Calculated properties

DFT-PBEsol gives the band of the O-H stretch of hydrogen-bonded OH bonded to Si (the higher in wavenumber of 2 such; 7 modes per cell) on α-quartz SiO2(0001) with 9.7 geminal silanols per nm² (1.4 nm² supercell) a mean length of the stretching bonds of 0.991 Å.